First-principles data

Interstitial N in bixbyite In2O3 (Ia-3) (charge 0, spin 1/2, about C1 symmetry, nucleus: In with 6 O at 2.12 to 2.34 Å and 1 N at 2.13 Å, 2.13 Å from the atom with the most spin) was studied in r²SCAN on HSE06 geometries, where its indium-115 quadrupole coupling constant eQV_zz/h equals -212 MHz and its integrated spin magnetization in the atom's Voronoi volume equals -0.003 electrons.
A zinc antisite on the gallium site in monoclinic IGZO (P2/m) (Ga and Zn ordered in rows, charge +1, spin 1, about Cs symmetry, nucleus: In with 6 O at 2.15 to 2.23 Å, 4.66 Å from the atom with the most spin) was studied in DD-PBE0 on HSE06 geometries, where its indium-115 quadrupole coupling constant eQV_zz/h equals 180 MHz and its integrated spin magnetization in the atom's Voronoi volume equals -0.001 electrons.